DFT results

Within r2SCAN+rVV10, the reaction SiH2Cl2(g) → SiHCl2* + H* (dissociative adsorption) at the two atoms of one dimer (bare Si and bare Si) on 2×1 reconstruction of the clean Si(001) surface (slab model with a 2.36 nm² lateral cell) is found to have a transition-state interatomic distance of the Si–Si bond made in the reaction of 2.86 angstrom, a transition-state interatomic distance of the H–Si bond made in the reaction of 1.66 angstrom, a d(Si–H) at the TS (bond cleaved) of 1.62 angstrom and a lower bound on the magnitude of the imaginary frequency at the transition state of 82 cm^-1.